Calculated properties

crystal & space group & system & method & remark & result \\
\hline
tetragonal SnZnO$_2$ & No. 129 & - & rev-vdW-DF2 & - & volume 15.1 Å³/atom \\
FePdB2 & Amm2 & +2.4% biaxial strain in the (001) plane, other dimensions held & DFT (PBE) & - & mean distance to the nearest neighbour 2.016 Å; shortest distance from Fe to its first shell of neighbours 2.166 Å; longest distance from Fe to its first shell of neighbours 2.284 Å \\
Li2VSe2 & Fmm2 & +2% biaxial strain in the (001) plane & PET-OMat-S (machine-learned potential) & - & volume 21.2 Å³/atom \\
hexagonal TaW$_4$CN$_4$ & No. 187 & - & LDA (VWN) & doubtful: the k-mesh, or the interpolation on it, may be too coarse & density of states within about 0.2 eV of the Fermi level 0.380 states/eV per atom \\